Simulation summary

Ti3NbC(100) slab (space group C2/m, No. 12) by r²SCAN → vacuum work function 4.12 eV
B2 ScPt (space group Pm-3m, No. 221), gap: HSE06 by Meep, on r2SCAN → best focus (BF) difference between two pitches on the photomask 9.0 nm, photomask dense-line image contrast 92.1 %
CaNi2(O2)(PO4)2 (space group C2/m, No. 12) by r2SCAN+U → modulus of elasticity in shear 39 GPa, elastic modulus 100 GPa
LiSn3Se4 (space group I4/mmm) by r2SCAN+rVV10 → current spin polarization (I_maj − I_min)/(I_maj + I_min) 0.00 %, r.m.s. velocity on the Fermi surface 5.78 10⁵ m/s, lowest plasma frequency ω_p along any direction 2.53 eV, ρλ 25.7 10⁻¹⁶ Ω m², minimum ρλ over the transport axes 21.1 10⁻¹⁶ Ω m², resistivity times electron mean free path along the axis where the product is largest 45.5 10⁻¹⁶ Ω m²